DFT results

formula	symmetry	case	functional	net spin moment of the cell [μB]	largest spin moment on one atom [μB]
V<sub>3</sub>GaO<sub>8</sub>	Cm	Ti<sub>V</sub> (site 1 of 3), Ti doping level: 11.1%	DFT-r2SCAN	5	0.869
CsCrVCl6	P312	neutral Li interstitial, 27-atom cell	BLYP+U	19	3.301